Simulation summary

4Hc-TaSe2 (P63mc), selenium-site antimony (Sb_{Se}) (site 2 of 4), 1 in 24; rev-vdW-DF2 (remark: doubtful: it includes the strain energy of another functional's geometry); substitution energy E_sub 2.2 eV
orthorhombic BaCl2(001), 9.4 Å film; DFT-PBEsol; electron affinity 1.6 eV
GaAlAs2 (Cm); HSE06@PBE; calculated largest energy gap near the Fermi level 1.845 eV; calculated E_gap (HOMO-LUMO) 1.845 eV
In3PAs2 (P3m1), (11-20) surface, 6.4 Å film; DFT-PBE (remark: doubtful: it includes the strain energy of another functional's geometry); specific surface energy 0.5 J/m²
YRu2Si2 (I4/mmm), Hf substituting for Y, 1 in 5; DFT-PBEsol; substitution energy E_sub 0.9 eV
SnGe2O6 (C2); DFT-PBE; average distance between Ge and its 4 nearest neighbours 1.771 Å
HfSiO4 (Cmmm); DFT-PBEsol; length of lattice vector a 6.330 Å; unit-cell parameter b 6.501 Å; unit-cell parameter c 2.945 Å
O3-type NaCrS2, neutral sulfur monovacancy (V_{S}), 28-atom cell; DFT-r2SCAN (remark: doubtful); cell spin magnetic moment 23 μB; maximum spin magnetic moment on a single atom 3.115 μB